We ran r2SCAN+rVV10 on an As8 Br1 In23 Mn1 Se23(010) slab (space group #8) and found that its surface energy γ is 0.6 J m⁻². When a S4 Sc7 Se4 Sr1(001) slab (space group #47) is calculated with r²SCAN, the surface energy γ is 0.6 J m⁻². We ran r²SCAN on a Ni2 Y1(0001) slab (space group #191) and found that its surface energy γ is 1.7 J m⁻². We ran r²SCAN on a Be8 Ge8 N1 P15(110) slab (space group #1) (remark: may be polar) and found that its surface energy γ is 1.2 J m⁻². When an Ag1 Cd1 Hg1 Te3(201) slab (space group #12) is calculated with r2SCAN+rVV10, the surface energy γ is 0.3 J m⁻². We ran r²SCAN on a Ga1 N2 Zr3(10-10) slab (space group #194) and found that its surface energy γ is 1.6 J m⁻². We ran r2SCAN+rVV10 on a Co1 Ru1 Sb1 Te3(100) slab (space group #4) (without spin polarization) and found that its surface energy γ is 1.1 J m⁻². When the (001) surface of NaTa11B4Bi2 (space group Pmmm) is calculated with r²SCAN, the surface energy γ is 0.3 J m⁻². We ran r2SCAN+U on the (01-1) face of pyroxmangite (MnSiO3) and found that its surface energy γ is 0.7 J m⁻². When a La1 Na3 O6(001) slab (space group #1) is calculated with r²SCAN (remark: may be polar), the surface energy γ is 0.6 J m⁻². We ran r²SCAN on a Mg5 O36 Pt1 V12(110) slab (space group #12) and found that its surface energy γ is 0.8 J m⁻². We ran r²SCAN on a Mg2 Sc1 Si2(112) slab (space group #127) and found that its surface energy γ is 1.0 J m⁻². We ran r²SCAN on the (112) surface of DyPaO4 (space group I41/amd) and found that its surface energy γ is 1.0 J m⁻². When the (151) surface of Eu4ZrN4 (space group C2/c) is calculated with r²SCAN, the surface energy γ is 0.7 J m⁻². When the (10-12) surface of NaAg2Y3F12 (space group P3) is calculated with r²SCAN, the surface energy γ is 0.7 J m⁻². When an As2 Fe2 Sr1(105) slab (space group #139) is calculated with r²SCAN, the surface energy γ is 0.8 J m⁻². When a Sb2 Se4 Si1(120) slab (space group #84) is calculated with r2SCAN+rVV10, the surface energy γ is 0.3 J m⁻². When an ordered Hf0.25Ti0.75N(001) slab (space group #139) is calculated with r²SCAN, the surface energy γ is 1.5 J m⁻². When a Rh1 Sm4 Sn4(021) slab (space group #62) is calculated with r²SCAN (remark: perhaps lowered by a distortion), the surface energy γ is 0.9 J m⁻². We ran r2SCAN+rVV10 on the (10-11) surface of NaInSe2 (space group R-3m) and found that its surface energy γ is 0.5 J m⁻². When a Ni1 Si1 Zr1(210) slab (space group #62) (without spin polarization) is calculated with r²SCAN, the surface energy γ is 2.1 J m⁻². We ran r²SCAN on the (103) surface of CdAl2SnAs4 (space group I-4) and found that its surface energy γ is 0.8 J m⁻². We ran r²SCAN on a Ga1 Ru3 Sc2(021) slab (space group #65) and found that its surface energy γ is 2.0 J m⁻². When the (221) surface of Sr(NO3)2 (space group Pa-3) is calculated with r2SCAN+rVV10, the surface energy γ is 0.4 J m⁻². We ran r²SCAN on the (11-21) surface of BaSrAs2 (space group P-62m) (remark: may be polar) and found that its surface energy γ is 0.7 J m⁻². When an ordered IrAsTe0.375Se0.625(0001) slab (space group #146) is calculated with r2SCAN+rVV10 (remark: may be polar), the surface energy γ is 1.7 J m⁻². We ran r²SCAN on the (11-20) surface of MoO3 (space group P63cm) and found that its surface energy γ is 0.6 J m⁻². We ran r²SCAN on a MAX-phase V2GaC(10-10) slab and found that its surface energy γ is 2.1 J m⁻². We ran r²SCAN on the (01-12) surface of BaCa2N2 (space group P-3m1) and found that its surface energy γ is 0.6 J m⁻². We ran GGA-PBEsol on a C1 Os2 Si1 W3(210) slab (space group #227) and found that its surface energy γ is 3.1 J m⁻². We ran r²SCAN on a Pt1 Ta3(001) slab (space group #129) and found that its surface energy γ is 2.0 J m⁻². When the (310) surface of Ba4Sr3LaIr4Ta4O24 (space group P-43m) is calculated with r²SCAN, the surface energy γ is 1.1 J m⁻².